Formula & Symmetry & Method & Bulk modulus [GPa] \\
\hline
Fe5Pd & Cmmm & r²SCAN & 181 \\
FeB-type thorium monosilicide & - & r²SCAN & 98 \\